DFT results

tetragonal MnPd6Sn in No. 123 / DFT (r2SCAN) / L* value 82 / color coordinate a* -2 / CIE 1976 b* coordinate 1 / chroma (C*_ab) 2